Simulation summary

We ran HSE06 on the (Si(Al) + Sr(La)) complex in rhombohedral lanthanum aluminate (remark: shallow levels aren't counted) and found that its max. stable charge state is 1 e and its most negative stable charge state is 0 e.